Simulation summary

* TiCoRhSi in #216: r2SCAN meta-GGA reflection dip wavelength λ_dip 420 nm, reflectivity at the dip 49 %
* Y5Rh4Pt in #123: r2SCAN meta-GGA reflection dip wavelength λ_dip 430 nm, reflectivity at the dip 34 %
* Y5Ru4In in #123: r2SCAN meta-GGA reflection dip wavelength λ_dip 480 nm, reflectivity at the dip 37 %
* Ir2MoGa in #123: r2SCAN meta-GGA reflection dip wavelength λ_dip 390 nm, reflectivity at the dip 52 %